PbGaBa2N (P21/m) was studied in r²SCAN+rVV10, where its MFP below which phonons contribute 50% of κ_lat at 300 K (r²SCAN, BTE) equals 26.2 nm and its 4ph scattering rate Γ_4ph normalised by the total rate for heat-carrying modes at 300 K (BTE with r2SCAN force constants) equals 8.9 %.